{"formula": "CoMn₂Zn", "sg": "P4mm, tetragonal", "xc": "r²SCAN", "lattice parameter a [Å]": 2.990, "length of lattice vector c [Å]": 6.019, "mass per unit volume [g/cm^3]": 7.225, "average nearest-neighbor distance [Å]": 2.527, "shortest Co–neighbor distance in the first coordination shell [Å]": 2.460, "distance from Co to its farthest first-shell neighbor [Å]": 3.017}
{"formula": "4H-SnS2", "sg": "P63mc", "case": "at 4.5 GPa", "xc": "r²SCAN+D3(BJ)", "lattice parameter a [Å]": 3.604, "length of lattice vector c [Å]": 11.07, "mass per unit volume [g/cm^3]": 4.878, "average nearest-neighbor distance [Å]": 2.542, "shortest Sn–neighbor distance in the first coordination shell [Å]": 2.541, "distance from Sn to its farthest first-shell neighbor [Å]": 2.544, "experiment": "SnS2 (4H, P63mc) at ambient pressure: a = 3.645 Å; SnS2 (berndtite, P-3m1) at ambient pressure: density = 4.5 g/cm³ (synthetic)"}